r2SCAN run on Ti3MoTe3O2F16 in P1, triclinic finished: electronic part of the relative permittivity at the r²SCAN level = 3.44
r2SCAN run on Ba9Hg2Se9 in I4/mmm, tetragonal finished: electronic part of the relative permittivity at the r²SCAN level = 5.65
r2SCAN run on Sr3Mg5Se8 in R-3m, rhombohedral finished: electronic part of the relative permittivity at the r²SCAN level = 5.50
r2SCAN run on Li3Al3Sb2Te2Br2 in P-4m2, tetragonal finished: electronic part of the relative permittivity at the r²SCAN level = 5.66
r2SCAN run on calcium tetraborate (CaB4O7) in Pnma, orthorhombic finished: electronic part of the relative permittivity at the r²SCAN level = 3.03
r2SCAN run on Cu3PSe2S2 in C2 finished: electronic part of the relative permittivity at the r²SCAN level = 11.03
r2SCAN run on Sn2GeO6 in P21/c, monoclinic finished: electronic part of the relative permittivity at the r²SCAN level = 4.20
r2SCAN run on LiSr2Zn2GaN4 in P21/m finished: electronic part of the relative permittivity at the r²SCAN level = 6.34
r2SCAN run on barium orthotitanate (Ba2TiO4) in P21/c, monoclinic finished: electronic part of the relative permittivity at the r²SCAN level = 3.64
r2SCAN run on Rb4Sr2ZrNbO7N in P1 finished: electronic part of the relative permittivity at the r²SCAN level = 3.68
r2SCAN run on SrCa2GeS4 in P3m1 finished: electronic part of the relative permittivity at the r²SCAN level = 5.74
r2SCAN run on OsIrSiP7 in P21, monoclinic finished: electronic part of the relative permittivity at the r²SCAN level = 14.91
r2SCAN run on Pb2HfO6 in Pbcn, orthorhombic finished: electronic part of the relative permittivity at the r²SCAN level = 5.77
r2SCAN run on Si3As2O9 in I-43m, cubic finished: electronic part of the relative permittivity at the r²SCAN level = 2.89
r2SCAN run on GaAl3N4 in Cm, monoclinic finished: electronic part of the relative permittivity at the r²SCAN level = 4.46
r2SCAN run on Tl8TiO6 in R-3, rhombohedral finished: electronic part of the relative permittivity at the r²SCAN level = 8.52